DFT results

RbLiCdO2 [C2/m, monoclinic]; r2SCAN; lattice constant a 11.49 Å; lattice constant b 3.614 Å; lattice constant c 7.963 Å; density 4.846 g/cm³; mean distance to the nearest neighbour 2.208 Å; β of the conventional cell 100.9 °
Y3Sc2GaN6 [P3m1, trigonal]; r2SCAN; lowest optical phonon at the zone centre (negative if imaginary) 61.39 cm⁻¹
YCu4Ga [Cmmm]; r2SCAN; resistivity at 300 K 11 μΩ cm
Ta3Pd2 [I4/mmm, tetragonal], biaxial ε∥ = -2%, (001) plane; r²SCAN-L (remark: doubtful); energy relative to the unstrained cell 10.94 meV/atom
Y2RhAgAl4 [Amm2]; r2SCAN; formation energy -0.7 eV/atom
ScHfSbO6 [P312]; SevenNet-0+D3(BJ) (machine-learned potential); bulk modulus 152 GPa
HP1-SiS2 [P21/c], at 4 GPa; r²SCAN50; theoretical band gap 6.1 eV
RbSrIrH6 [F-43m, cubic]; r2SCAN; theoretical smallest direct gap 3.489 eV
NbW3O8 [R3m, rhombohedral]; HSE06+D3(BJ); density of states within about 0.4 eV of the Fermi level 0.082 states/eV per atom
HgPbS2 [P-4m2, tetragonal], at p = 2 GPa; rVV10 (remark: without LO-TO splitting); highest zone-center phonon 254 cm-1
Cs3AuBr2 [I4/mmm, tetragonal]; PBEsol; hole mass (harmonic mean over directions) 0.800 m_e; shear modulus (Hill average) 5.30 GPa; Young's modulus (Hill average) 13.81 GPa; elastic constant C11 18.50 GPa; elastic constant C12 13.27 GPa
TaCoGe [P4/nmm], +1.5% uniaxial strain along [001]; r²SCAN+SOC; theoretical band gap 0.0 eV
Na4ZnAs2 [R-3m, rhombohedral]; MS2 (remark: doubtful: it includes the strain energy of another functional's geometry); formation energy -0.4 eV/atom
SnBrI3 [P2_1, monoclinic]; CAM-B3LYP; theoretical band gap 5.0 eV
ordered In0.75Ga0.25Sb [Amm2, orthorhombic]; PBEsol; formation energy -0.1 eV/atom
Sc2AlN3 [C2/m, monoclinic]; PET-MAD-S 1.6 (machine-learned potential) (remark: without LO-TO splitting); highest zone-center phonon 763 cm-1
Ba2Cd2O2SeTe [P3m1, trigonal], using the Ba2Zn2O2SeTe cell parameters; PBEsol; lowest optical phonon at the zone centre (negative if imaginary) 45.88 cm⁻¹
LaYGaZn [F-43m, cubic]; r²SCAN+D3(BJ); density of states within about 0.2 eV of the Fermi level 0.756 states/eV per atom; mean Fermi velocity 3.261 10⁵ m/s
BaSrN6Cl2 [Pm, monoclinic]; HSE06; density 3.410 g/cm³; mean distance to the nearest neighbour 1.879 Å; lattice constant a 5.509 Å; lattice constant b 4.402 Å; lattice constant c 7.775 Å; β of the conventional cell 101.2 °
SrTaIr2Al [I-4m2]; PBEsol; resistivity at 300 K 43 μΩ cm
zinc blende GaSb [F-43m, cubic], +3.6% shear, axes [001] and [110]; PET-OMAD-S (machine-learned potential); mean lattice thermal conductivity at 300 K 26.03 W/(m K); mean lattice thermal conductivity at 300 K with a single isotope of each element 26.62 W/(m K) [lab value: unstrained GaSb (cubic, F-43m): thermal conductivity = 0.35 W/(cm K) (298 K)]
Zr2PtPd [Cmmm, orthorhombic]; PBEsol; volume 18 Å³/atom
BaAgSn [P-6m2]; MS2 (remark: doubtful: it includes the strain energy of another functional's geometry); formation energy -0.5 eV/atom
Sc3GaAl2N6 [P3m1]; PBEsol (remark: doubtful); hole mass (harmonic mean over directions) 0.887 m_e
Nb2Ru [P-3m1], on the lattice of Hf2Ru; PBEsol+SOC; density of states within about 0.2 eV of the Fermi level 0.549 states/eV per atom
HfCu2 [P6/mmm, hexagonal], biaxial ε∥ = +0.75%, (0001) plane; HSEsol; theoretical band gap 0.0 eV
TaNi2As2 [P-3m1], on the lattice of HfNi2As2; LDA; density of states within about 0.2 eV of the Fermi level 0.507 states/eV per atom
In2NAs [P3m1], -1.5% biaxial strain in the (10-10) plane; r2SCAN; density of states within about 0.2 eV of the Fermi level 0.142 states/eV per atom; Drude plasma energy (mean over directions) 1.955 eV; resistivity times mean free path, ρλ (mean over directions) 59.36 10⁻¹⁶ Ω m²; energy relative to the unstrained cell 4.052 meV/atom; mean in-plane stress, positive in tension -1.977 GPa
VTa3CN3 [P3m1, trigonal]; vdW-DF2; density of states within about 0.2 eV of the Fermi level 0.469 states/eV per atom
NiAs-type MgSe, biaxial ε∥ = +0.75%, (0001) plane; HSE12; theoretical smallest direct gap 3.736 eV; energy relative to the unstrained cell 1.076 meV/atom; mean in-plane stress, positive in tension 1.171 GPa [lab value: unstrained MgSe (zinc blende, F-43m): band gap = 4.05 eV (300 K)]
MgHg2Zn3S6 [P3m1, trigonal]; HSE06; volume 22 Å³/atom
TiMnCoSn [F-43m, cubic], biaxial ε∥ = -1.5%, (001) plane; HSE06; lowest optical phonon at the zone centre (negative if imaginary) 231.8 cm⁻¹